First-principles data

1. 4H-SiC(11-20) with an overlayer of SiO<sub>2</sub>, Si on C's site (charge +1; spin moment 1 μB; 6.9 Å into the 4H-SiC from the interface; nearest its centre are Si at 0.0 Å, Si at 2.2 Å and Si at 2.2 Å) in a stack: PBEsol on HSE06 geometries (remark: atoms' shifts narrowly missed their lab check; one small model of the interface) initial-state C 1s core-electron binding energy shift (ΔCEBE) induced by the defect on one atom lying 3.1 Å from its centre, the highest in value of 4 classes at that radius 0.66 eV, defect-induced Si 2p BE shift in the initial-state approximation (one atom, 3.2 Å from the defect center) 0.59 eV, initial-state C 1s binding-energy shift caused by the defect, mean over 2 atoms 3.2 Å from the defect's centre, the 3rd highest in value of 3 sorts there 0.35 eV, initial-state C 1s binding-energy shift caused by the defect, mean over 2 atoms 3.2 Å from the defect's centre, the 2nd highest in value of 3 sorts there 0.41 eV, initial-state C 1s binding-energy shift caused by the defect (mean over 2 atoms 3.2 Å from the defect's centre, the highest in value of 3 sorts there) 0.62 eV
2. β-Ga<sub>2</sub>O<sub>3</sub>, Fe<sub>i</sub>, charge +3, 5 unpaired electrons, no free-carrier scattering, 1e20 defects/cm³, 300 K, relaxation-time approximation: r2SCAN + T-matrix and Boltzmann transport (remark: this method missed its lab check on dopants that give free carriers; the defect's scattering is probably a little low; leaves out scattering by the defect's spin or reorientation) phonon frequency f_50 at 50% of the accumulated κ<sub>ph</sub> 1.7 THz, phonon mean-free-path threshold below which 50% of heat conduction occurs 83 nm
3. cell of 16 CaO formula units in the NaCl structure with 1 Sr substituting for Ca, stress-free, space group Im-3m: HSE06 on r2SCAN+rVV10 geometries (remark: not checked against measurements) calculated band-gap energy 5.29 eV
4. wurtzite GaN in #186, Mn<sub>Ga</sub>-Li<sub>i</sub> pair, charge 0, spin 5/2, about Cs symmetry, nucleus: Ga with 4 N at 1.91 to 1.97 Å, 3.04 Å from the atom with the most spin: DD-PBE0 on HSE06 geometries Voronoi spin population of the atom 0.009 electrons
5. wurtzite AlN in #186, Au<sub>Al</sub>, charge +2, spin 1, about C3v symmetry, nucleus: Al with 4 N at 1.87 to 1.96 Å, 3.11 Å from the atom with the most spin, mean of 3 alike: hybrid DFT (HSE06) (remark: the isotropic part lacks core polarization) principal ²⁷Al hyperfine coupling of smallest magnitude 1.52 MHz, principal ²⁷Al hyperfine coupling of second-largest magnitude 1.97 MHz, largest-magnitude principal value of the ²⁷Al hyperfine tensor 2.78 MHz
6. Ta<sub>2</sub>C in #164, Ge<sub>i</sub> diffusion: DFT (r2SCAN) (remark: not checked against measurements) in-plane migration barrier, (001) plane 3.42 eV, upper limit on the migration energy for diffusion in all three dimensions 4.66 eV, solution energy at the highest saddle point, relative to bulk Ge 8.44 eV, energy cost of the true interstitial over the most stable form, where it replaces a host atom on its site 0.32 eV, diffusion barrier between interstitial sites, excluding paths that rest on a host atom's site 3.11 eV
7. pristine In<sub>0.5</sub>Ga<sub>0.5</sub>As(110), F atom (bonded to Ga of the surface) of reacted XeF2 (split into Xe (with no bond to the surface), F (on Ga) and F (on As)), coverage 0.69 per nm²: HSE06 ΔSCF on r2SCAN+rVV10 geometries (remark: not checked against measurements; the alloy is an ordered stand-in; other products may be lower) F 1s binding energy shift relative to F bonded to Xe in gas-phase XeF<sub>2</sub> -3.28 eV
8. WSi<sub>2</sub> in #139, free-standing [110] NW (diameter 2 nm), 106 atoms per repeat, as W36Si70: RPBE on rescaled r2SCAN geometries (remark: this method missed its lab check on elements' work functions) workfunction ϕ 4.31 eV
9. O2 adsorbed on hydroxylated tetragonal SrTiO3(001), SrO-ended, with 3.3 OH that bridge two Sr and 3.3 lattice OH per nm², coverage 0.83 per nm², intact: rev-vdW-DF2//r2SCAN+rVV10 (remark: not checked against measurements; the real surface's reconstruction is left out; the surface is metastable, as it has a lower form) ΔE<sub>ads</sub> (negative means binding) -0.16 eV
10. amorphous ternary oxide containing indium and gallium in a mole ratio of 3 to 1, Ga atom (neighbours O at 1.80, 1.84, 1.84 and 1.94 Å; nearest metal Ga at 3.29 Å; 2.43 Å from the defect) at interstitial H (charge +1; as a hydroxyl; nearest metals Ga at 2.4 Å, In at 2.6 Å, In at 2.7 Å, In at 3.4 Å and In at 3.6 Å): DFT (r2SCAN) (remark: not checked against measurements; a learned potential made the glass; without the cell's charged background, about 0.2 eV higher per unit of positive charge; with the core hole its sign may differ) initial-state contribution to the Ga 1s binding energy shift from the average over Ga atoms in the defect-free film 0.65 eV, initial-state gallium 1s core-electron binding energy minus that of the same atom without the defect 0.68 eV
11. Ge(100)-(2×1), with one H on each dimer atom, etch step (*Ge)2(*GeH)Ge(NH2) + HCl(g) → (*Ge)2GeCl(NH2) + *GeH2 (HCl breaking the Ge-Ge dimer bond), 1.28 nm² cell: RPBE//r2SCAN+rVV10 (remark: not checked against measurements; a proton is already shared or passed in the adsorbed state) adsorption energy E<sub>ads</sub> before reaction (negative = exothermic) -0.37 eV
12. Si(100)(2×1) with two Cl atoms per dimer (one on each Si), etch step Cl2(g) → Cl (held as an anion, near the surface but with no covalent bond to it) + Cl (on the site's own Si and its neighbour Si), with the surface's Si-Si (the named bond) parted (the first reaction of Cl2 near the Si-Si dimer bond of (*Si)2(*SiCl)SiCl; biaxially strained by -2%), 1.14 nm² cell: r2SCAN+rVV10 out-of-plane dipole change per cell at the transition state (relative to the surface before reaction, positive outwards) -0.10 e Å, Hirshfeld charge at the saddle point on the Si atom taking part in the reaction 0.11 e, outward supercell dipole with surface-bound products minus that of the starting surface -0.76 e Å